DFT results

formula  symmetry  system  method  remark  result
β-trisilicon tetranitride  -  P on the Si site complexed with Ti on the Si site, charge +1, atom: P with 4 N at 1.62 to 1.67 Å, part of the defect  DFT-r2SCAN  -  Bader charge of P (ground state) 3.47 e
4H-SiC  P63mc  B on C's site next to P on C's site, 4H polytype, charge 0, on the C site with 4 Si at 1.89 Å and the C site with 4 Si at 1.88 to 1.90 Å, atom: P with 4 Si at 2.14 to 2.15 Å, part of the defect  DFT-r2SCAN  -  Bader charge of P (ground state) -2.02 e
zinc-blende indium monophosphide  -  P-on-In antisite defect complexed with a P-on-In antisite defect, in the q = -2 charge state  DFT-r2SCAN  -  Bader charge of P (one atom 1.5 Å from the defect's centre) -0.12 e; Bader charge of P (one atom 1.7 Å from the defect's centre) -0.41 e; Bader charge of P (one atom 1.8 Å from the defect's centre) -0.08 e; Bader charge of P (mean over 2 atoms 2.7 Å from the defect's centre) -0.58 e; Bader charge of P (one atom 3.5 Å from the defect's centre) -0.59 e; Bader charge of In (one atom 3.7 Å from the defect's centre) 0.82 e
platinum  Fm3̄m, no. 225  P interstitial, most favorable position, P 6-fold coordinated by Pt  DFT-r2SCAN  run without spin, though r2SCAN would give the crystal moments  Bader charge of P 1.03 e; Bader volume of P 7.8 Å³